We ran r²SCAN+rVV10 on silicon-doped Pca2_1 HfO2 (6.25% of cation sites) with the dopants filling neighbouring cation planes perpendicular to the polar c axis successively (fully relaxed Hf30Si2O64 supercell) and found that its Z*(Si), mean is 3.98 e, its Z*(Hf), mean is 5.17 e and its Z*(O), mean is -2.55 e. We ran r²SCAN+rVV10 on Si-doped tetragonal ZrO2 (P42/nmc) with 18.8% of the cation sites substituted (unstressed, disorder represented by a single Zr26Si6O64 quasirandom cell) (remark: the tetragonal cell is distorted, and is tetragonal only on average) and found that its Z*(Si), mean is 3.95 e, its Z*(Zr), mean is 5.29 e and its Z*(O), mean is -2.52 e. We ran r²SCAN+rVV10 on wurtzite-type Al0.75Sc0.25N with magnesium substituted on 2.08% and silicon on 2.08% of the cation sites (unstressed, disorder represented by a single Al34Sc12SiMgN48 quasirandom cell) and found that its mean Born effective charge of Si, ⊥ c is 3.22 e, its average Born effective charge of Si along the c axis is 3.38 e, its mean Born effective charge of N, ⊥ c is -2.70 e and its average Born effective charge of N along the c axis is -2.86 e. We ran r²SCAN+rVV10 on Si:ZrO2, monoclinic P21/c, with Si on 6.25% of cation sites and uncompensated V_O on 3.12% of O sites (unstressed, disorder represented by a single Zr30Si2O62 quasirandom cell) and found that its Z*(Si), mean is 2.99 e, its Z*(Zr), mean is 5.31 e and its Z*(O), mean is -2.67 e. We ran r²SCAN+rVV10 on Si:ZrO2, tetragonal P42/nmc, 3.12% cation-site substitution with 1.56% O-site vacancies that are not charge-compensated (unstressed, disorder represented by a single Zr31SiO63 quasirandom cell) and found that its Z*(Si), mean is 3.74 e, its Z*(Zr), mean is 5.39 e and its Z*(O), mean is -2.71 e. When Si-doped monoclinic ZrO2 (P21/c) with 6.25% of cation sites substituted (in-plane cell vectors of the polar phase's (111) plane scaled by -1% biaxial strain, own orientation of lowest energy, one special quasi-random Zr30Si2O64 cell) is calculated with r²SCAN+rVV10 (remark: the monoclinic phase is strongly distorted), the Z*(Si), mean is 3.96 e, the Z*(Zr), mean is 5.33 e and the Z*(O), mean is -2.62 e. When wurtzite-type Al0.75Sc0.25N with calcium substituted on 2.08% and silicon on 2.08% of the cation sites (unstressed, disorder represented by a single Al34Sc12SiCaN48 quasirandom cell) is calculated with r²SCAN+rVV10, the mean Born effective charge of Si, ⊥ c is 3.22 e, the average Born effective charge of Si along the c axis is 3.35 e, the mean Born effective charge of N, ⊥ c is -2.71 e and the average Born effective charge of N along the c axis is -2.86 e. We ran r²SCAN+rVV10 on Si:Hf0.5Zr0.5O2, monoclinic P21/c, with Si on 3.12% of cation sites and uncompensated V_O on 3.12% of O sites (unstressed, disorder represented by a single Zr16Hf15SiO62 quasirandom cell) and found that its Z*(Si), mean is 3.22 e, its Z*(Hf), mean is 5.32 e, its Z*(Zr), mean is 5.10 e and its Z*(O), mean is -2.65 e.